{"compound": "SnGeSb2Se2Te3", "space_group": "Cm", "system": "Pb substituting for Sb (next to 2 Se and 4 Te), 12.5% Pb", "method": "PBEsol", "a-axis lattice constant [Å]": 13.36, "cell length b [Å]": 5.907, "c-axis lattice parameter [Å]": 9.282, "avg. dopant–NN distance (6 neighbors) [Å]": 3.048, "volumetric strain based on volume per atom [%]": 0.038}
{"compound": "WMoC2", "space_group": "P-3m1", "system": "O substituting for C, 1 in 18", "method": "LDA", "a-axis lattice constant [Å]": 2.877, "c-axis lattice parameter [Å]": 5.692, "avg. dopant–NN distance (6 neighbors) [Å]": 2.232, "volumetric strain based on volume per atom [%]": -0.171}